crystal; space group; method; Stokes shift energy of trivalent cerium [eV]; Ce³⁺ 5d-to-CB energy separation ΔE [eV]
PbFCl-type CaBrF; P4/nmm; PBEsol ΔSCF; 0.31; 1.55